Calculated properties

Pt on Al's site in wurtzite AlN (P63mc) (charge -2, spin 1/2, about C1 symmetry, nucleus: N with 4 Al at 1.88 to 1.91 Å, 3.21 Å from the atom with the most spin) was studied in r2SCAN on HSE06 geometries (remark: in a test radical the isotropic part was over 25% off the all-electron value), where its ¹⁴N isotropic hyperfine coupling constant equals 7.78 MHz and its ¹⁴N dipolar HFCC A_dip (A∥ = A_iso + 2A_dip) equals 1.13 MHz.
Within HSE06 on r2SCAN geometries, an O atom (bonded to 3 In; 1.63 Å from the defect) at an O vacancy (charge +2; the missing O was bonded to 3 In; nearest metals In at 2.2 Å, In at 2.3 Å, In at 2.4 Å, In at 3.1 Å and In at 3.2 Å) in amorphous In2O3 (remark: such values missed their lab check; a learned potential made the glass) is found to have a nuclear quadrupole coupling constant C_Q of ¹⁷O of 4.20 MHz.
Within rev-vdW-DF2, Si₂H₆* dissociation to SiH₃SiH₂* + H* on the Ni/Si termination of NiSi(111), EtCp-precovered at 1.9 nm⁻² (1.54 nm² cell) (remark: this method missed its lab check on clean surfaces' barriers; any barrier to entering the layer is left out) is found to have a TS energy vs. gas-phase reactant of -0.39 eV.
Within B2GP-PLYP-D3(BJ)//ωB97X-D3(BJ), the gas-phase ion-pair formation e⁻ + CrO2(OH)(OtBu) → CrO(OH)(OtBu)⁺ + O⁻ + e⁻ (remark: not checked against measurements; the double hybrid and the other functionals disagree; spin-contaminated) is found to have a 0 K thermochemical limit for the reaction of 13.92 eV.
Within LAK on r2SCAN geometries, GaSb (space group F-43m) doped with 5.5×10²⁰ cm⁻³ Hg occupying 3.12% of the Ga sublattice (periodic array of neutral dopants, at the undoped r2SCAN+rVV10 lattice, no spin-orbit coupling) (remark: the same calculation in HSE06 missed its lab check) is found to have a calculated Δ(EC − EV) of the pristine host with the same density p of jellium-compensated holes of -0.005 eV, a blue shift of the absorption edge of the undoped host at the same hole concentration in jellium of 0.466 eV, a hole optical mass in the jellium-doped pure host at equal carrier density of 0.326 m_e and an unscreened Drude plasma frequency of the pure host with equivalent jellium-compensated hole doping of 1.52 eV.
The etch step (*Ge)GeCl3 + Br(g) → *Ge• + GeBrCl3(g) (Br• breaking the last Ge-Ge back bond; once the site has reacted with 2 Cl2) on Ge(100)-(2×1):Cl with one Cl on each dimer atom (1.28 nm² cell) was studied in transition-state theory on r2SCAN+rVV10 (remark: this method missed its lab check on barriers; includes the strain of a crowded layer; semilocal DFT tends to lower or remove radicals' barriers), where its log10 of the first-order rate constant in s⁻¹ for reaction of the adsorbed reactant at 25 °C equals 4.8, its log10 of the first-order rate constant in s⁻¹ for reaction of the adsorbed reactant at 250 °C equals 8.1 and its log10 of the first-order rate constant in s⁻¹ for reaction of the adsorbed reactant at 600 °C equals 9.9.
Within r2SCAN molecular dynamics, the recoil ejection of HfF4 from the surface of reconstructed m-HfO₂(001) (initially bare) with 5.7 per nm² of O→2 F substitutions (kick along the outward normal to the group HfF4 as a whole with ligands that it shared with its neighbours, which has 3 Hf-O and 3 F-Hf bonds to the surface and whose Hf lies 1.69 Å below the highest atom, 1.06 nm² cell at 0 K, one trajectory after a recoil of 11.91 eV) (remark: may be off, as the trajectory didn't conserve energy well) is found to have a peak restoring force on the HfF₄ group of 5.75 eV/Å, an outward normal displacement Δz of HfF₄ at the force maximum of 0.50 Å, a polar angle of the HfF₄ flight direction upon escape from the surface of 13 deg, an in-plane COM kinetic energy of the outgoing HfF₄ as it escapes the surface of 0.07 eV, an internal kinetic energy of HfF₄ at the moment of escape of 1.15 eV and a kinetic energy of the substrate when the HfF₄ group clears the surface of 1.21 eV.
Within r2SCAN-D4/SMD//B3LYP-D4 with no outer waters, the aqueous conversion of [WF3(OH)(H2O)2] (octahedral, triplet) to [WF3(OH)(H2O)2] (octahedral, singlet) (remark: not checked against measurements) is found to have a ΔG°(25 °C) of 77.7 kJ/mol.
Within HSE06+D3(BJ), a Mo vacancy near the interface of amorphous HfO₂ on monolayer MoS₂ (3.1 Å into the monolayer MoS2 from interface 2, at a site bonded to 6 S) (remark: one site in one model; the carrier is trapped on other atoms nearby; this method missed its lab check) is found to have a one third of the trace of the 95Mo hyperfine tensor A, atom with the most spin, charge state +1 of 52.6 MHz.
gaseous Ru(OAc) (name: (acetato)ruthenium) was studied in binary-encounter-Bethe (BEB) theory on G0W0 levels//ωB97X-D3(BJ) (remark: not checked against measurements), where its maximum total electron ionization cross section σ_max equals 15.8 Å² and its energy of the electron-impact ionisation cross-section maximum equals 79 eV.
(Sc, P)-codoped t-HfO₂ (P42/nmc) with dopants on 6.25% and 6.25% of cation sites, respectively (stress-free, one quasi-random Hf28Sc2P2O64 cell) was studied in PBEsol (remark: the same calculation in r2SCAN+rVV10 missed its lab check; the tetragonal cell is distorted, and is tetragonal only on average), where its energy referenced to the polar Pca21 structure equals -75.1 meV per formula unit.
Within HSE06-D3(BJ), the band of the O-H stretch of weakly hydrogen-bonded OH bonded to Si (one mode per cell) at the reacting site before the step O-HfCl3* + H2 → O-HfHCl2* + HCl (earlier: HfCl4 binds at O-H and loses Cl as HCl) on OH-terminated α-cristobalite SiO₂(101) with 4.9 single Si-OH groups per nm² (1.6 nm² cell) (remark: not checked against measurements) is found to have an out-of-plane IR intensity per cell of 81 km/mol.